Simulation summary

- WGeSi (Cmmm), (100) surface, 9.3 Å film: GGA-PBEsol vacuum work function 4.53 eV
- ZrCoBi (F-43m), (110) surface, 6.6 Å film: SCAN electron affinity χ 4.04 eV
- monoclinic GaAl5 (100) surface (C2/m), 12.0 Å film: PBE+rVV10L vacuum work function 4.25 eV
- orthorhombic PtCo2Si6 (Immm): GGA-PBE mean density of states in a window of roughly ±0.2 eV centred on EF 0.300 states/eV per atom
- triclinic Bi3Sb3Se4Te5 (P1), Se-site As (As_Se) (next to 3 Bi), 1 in 8: r²SCAN+D3(BJ) lattice parameter along the a axis 4.180 Å, b 10.46 Å, c-axis lattice parameter 11.21 Å, average of the 3 shortest interatomic distances from the doping site 2.804 Å, relative change in volume per atom -1.515 %
- hafnium nitride iodide, sheet: GGA-PBE valence band maximum below the vacuum level 5.09 eV
- tetragonal ordered Mg0.5Zn0.5F2 (P-421m): GGA-PBE enthalpy of formation -2.92 eV per atom
- orthorhombic Li2PdO2 (010) surface (Immm), 7.6 Å film: HSE06@PBE electron affinity χ 2.69 eV